Computed values

triclinic CaCo$_{3}$(CO$_{3}$)$_{4}$ (P1, #1) by r²SCAN+U → hole mass m$_{h}$ at 21 degrees from [1$\bar{1}$1] 11 m_0, hole mass m$_{h}$ at 10 degrees from [10$\bar{1}$] 14 m_0, hole mass m$_{h}$ at 7 degrees from [111] 34 m_0
tetragonal Rb$_{2}$AuF$_{5}$ (P4/mmm, #123) by r2SCAN meta-GGA → m$_{h}$* (ab plane) 34 m_0, hole effective mass along c 0.39 m_0
alpha-lanthanum metaborate by r2SCAN meta-GGA → hole effective mass at 2° from the normal to the bc plane 1.2 m_0, m$_{h}$* along b 7.8 m_0, hole eff. mass (2° from c) 13 m_0
monoclinic LiY$_{2}$PtO$_{6}$ (P2$_{1}$/c, #14) by r2SCAN meta-GGA → hole mass 7° off the a-axis 3.9 m_0, m$_{h}$* along b 4.3 m_0, m$_{h}$* (7° from c*) 5.4 m_0
trigonal KCuGa$_{2}$Cl$_{8}$ (P$\bar{3}$, #147) by r²SCAN+rVV10 → m$_{h}$* (ab plane) 34 m_0, hole effective mass along c 22 m_0
monoclinic Ag$_{2}$AsS$_{2}$ (Pc, #7) by r2SCAN meta-GGA → hole eff. mass (2° from c) 0.58 m_0, m$_{h}$* along b 2.1 m_0, hole effective mass at 2° from the normal to the bc plane 15 m_0
rhombohedral K$_{2}$ScGaBr$_{6}$ (R$\bar{3}$, #148) by r²SCAN+rVV10 → m$_{h}$* (ab plane) 1.3 m_0, hole effective mass along c 1.5 m_0
Ba7Br2Cl12 (P-6) by r²SCAN+rVV10 → m$_{h}$* (ab plane) 5.4 m_0, hole effective mass along c 2.8 m_0
Cs3SbF8 (P63mc) by r2SCAN meta-GGA → hole effective mass along c 4.9 m_0
LiCuTe (P4/nmm) by r2SCAN meta-GGA → m$_{h}$* (ab plane) 0.33 m_0, hole effective mass along c 0.68 m_0
tetragonal Mn$_{7}$SiO$_{12}$ (I4$_{1}$/acd, #142) by r²SCAN+U → m$_{h}$* (ab plane) 36 m_0, hole effective mass along c 36 m_0
monoclinic Na$_{9}$LaSi$_{4}$S$_{12}$ (C2, #5) by r2SCAN meta-GGA → hole mass m$_{h}$ at 9 degrees from [101] 2.2 m_0, m$_{h}$* along b 7.3 m_0, hole eff. mass (26° from c) 8.9 m_0
C6H7BrO4 (P21) by r²SCAN+rVV10 → m$_{h}$* along b 3.0 m_0, hole mass 15° off the a-axis 8.1 m_0
monoclinic Ra$_{2}$OsO$_{5}$(OH) (Cm, #8) by r2SCAN meta-GGA → m$_{h}$* along b 6.0 m_0, hole effective mass along a 7.6 m_0
K2(NH3)H2 (Cm) by r²SCAN+rVV10 → m$_{h}$* (16° from c*) 1.2 m_0, m$_{h}$* along b 2.0 m_0, hole mass 16° off the a-axis 4.0 m_0
wurtz-stannite Ag$_{2}$CdSnS$_{4}$ by r²SCAN+rVV10 → hole effective mass along a 0.34 m_0, hole effective mass along c 2.0 m_0, m$_{h}$* along b 2.8 m_0
orthorhombic SrMn$_{2}$S$_{4}$ (Fdd2, #43) by r2SCAN meta-GGA → hole effective mass along c 1.2 m_0, m$_{h}$* along b 1.6 m_0, hole effective mass along a 1.9 m_0
rhombohedral Cs$_{2}$Sr(TeO$_{3}$)$_{2}$ (R$\bar{3}$m, #166) by r2SCAN meta-GGA → m$_{h}$* (ab plane) 17 m_0, hole effective mass along c 1.8 m_0
Na2AuNpO6 (C2/m) by r2SCAN meta-GGA → m$_{h}$* along b 1.4 m_0, hole effective mass along c 1.4 m_0
C10H5Cl4NS2 (P21) by r²SCAN+rVV10 → hole effective mass along a 5.9 m_0, m$_{h}$* along b 6.5 m_0, out-of-plane hole effective mass (⊥ ab) 23 m_0
tetragonal KCmMo$_{2}$O$_{8}$ (I$\bar{4}$, #82) by r2SCAN meta-GGA → m$_{h}$* (ab plane) 13 m_0
triclinic C$_{9}$H$_{16}$ClCuNO$_{8}$ (P$\bar{1}$, #2) by r²SCAN+rVV10 → effective hole mass at 15 degrees from the direction perpendicular to the a–c plane 16 m_0, hole mass 13° off the a-axis 29 m_0
monoclinic ordered Cs$_{0.6}$Rb$_{0.4}$Br (C2/m, #12) by r²SCAN+rVV10 → m$_{h}$* (20° from c*) 4.2 m_0, m$_{h}$* along b 4.7 m_0, hole mass m$_{h}$ at 5 degrees from [10$\bar{1}$] 5.4 m_0
trigonal Na$_{4}$Ti$_{5}$O$_{12}$ (P$\bar{3}$, #147) by r2SCAN meta-GGA → m$_{h}$* (ab plane) 2.5 m_0, hole effective mass along c 7.4 m_0